crystal; case; theory; remark; result
bare Cu(111); As atom (bonded to 3 C, and to Cu of the surface) of intact adsorbed AsMe3, coverage 1.14 per nm²; RPBE ΔSCF on r2SCAN+rVV10 geometries; "its lab check passed, but had no case like this; its calibration, in a metal, may not carry over"; As 3d5/2 binding energy (referenced to the Fermi level, calibrated to one measured line) 42.51 eV
clean AlN(10-10); "As atom (in AsH2; bonded to 2 H, and to 2 Al of the surface) of reacted AsH3 (split into AsH2 (on Al) and H (on N)), adsorption density 1.08 nm⁻²"; HSE06 ΔSCF on r2SCAN+rVV10 geometries; "its lab check passed, but had no case like this; its calibration, in a metal, may not carry over; other products may be lower"; As 3d5/2 binding energy (referenced to the vacuum level of the adsorbate-free surface, calibrated to one measured line) 46.60 eV
clean GaAs(110); "surface As atom (bonded to 3 Ga, and to Al of the adsorbate; 0.2 Å below the adsorbate-free surface's top heavy atom) beside intact adsorbed AlMe2(OiPr), adsorption density 0.74 nm⁻²"; r2SCAN ΔSCF on r2SCAN+rVV10 geometries; "its lab check passed, but had no case like this; its calibration, in a metal, may not carry over"; As 3d5/2 binding energy (referenced to the vacuum level of the adsorbate-free surface, calibrated to one measured line) 45.82 eV